With PET-MAD-S 1.6 (machine-learned potential), we obtain for tetragonal SrIn$_{2}$S$_{4}$ in I422, no. 97 an elastic constant C44 of 15.78 GPa, a Poisson's ratio (Hill average) of 0.267, a longitudinal speed of sound in a polycrystal of 3.865 km/s, a transverse speed of sound in a polycrystal of 2.179 km/s and an elastic Debye temperature of 242.8 K.
With MACE-MPA-0 (machine-learned potential), we obtain for tetragonal Co$_{3}$Ni$_{5}$ in P4/mmm, no. 123 an elastic constant C44 of 141.2 GPa, a Poisson's ratio (Hill average) of 0.286, a longitudinal speed of sound in a polycrystal of 6.413 km/s, a transverse speed of sound in a polycrystal of 3.510 km/s and an elastic Debye temperature of 524.7 K.
With PET-MAD-S 1.6 (machine-learned potential), we obtain for TaSi7C3Ge5 in R3m an elastic constant C44 of 47.31 GPa, a Poisson's ratio (Hill average) of 0.287, a longitudinal speed of sound in a polycrystal of 6.237 km/s, a transverse speed of sound in a polycrystal of 3.408 km/s and an elastic Debye temperature of 438.3 K.
Calculations on In4AsSb3 in I-42m with PET-OMat-S (machine-learned potential) yield an elastic constant C44 of 26.06 GPa, a Poisson's ratio (Hill average) of 0.286, a Vickers hardness (empirical estimate) of 2.840 GPa, a longitudinal speed of sound in a polycrystal of 3.418 km/s, a transverse speed of sound in a polycrystal of 1.870 km/s and an elastic Debye temperature of 190.3 K.
With PET-OMAD-S (machine-learned potential), we obtain for hexagonal RbBeAs in P6$_{3}$/mmc, no. 194 an elastic constant C44 of 23.06 GPa, a Poisson's ratio (Hill average) of 0.187, a longitudinal speed of sound in a polycrystal of 4.614 km/s, a transverse speed of sound in a polycrystal of 2.863 km/s and an elastic Debye temperature of 326.9 K.
With PET-OMat-S (machine-learned potential), we obtain for IrCo4Ni2 in R3m an elastic constant C44 of 90.29 GPa, a Poisson's ratio (Hill average) of 0.274, a longitudinal speed of sound in a polycrystal of 5.583 km/s, a transverse speed of sound in a polycrystal of 3.113 km/s and an elastic Debye temperature of 455.6 K.
Calculations on tetragonal Y$_{3}$Pd$_{2}$Mg in P4/mmm, no. 123 with SevenNet-0 (machine-learned potential) yield an elastic constant C44 of 22.34 GPa, a Poisson's ratio (Hill average) of 0.365, a longitudinal speed of sound in a polycrystal of 3.663 km/s, a transverse speed of sound in a polycrystal of 1.689 km/s and an elastic Debye temperature of 197.2 K.
With rVV10, we obtain for trigonal Pb$_{2}$As$_{2}$S$_{3}$Po$_{2}$ in P$\bar{3}$m1, no. 164 an elastic constant C44 of 24.82 GPa and a Poisson's ratio (Hill average) of 0.283.